{"formula": "AuHO", "sg": "Aem2", "xc": "r²SCAN+D3(BJ)", "atomic volume [Å³ per atom]": 12.3}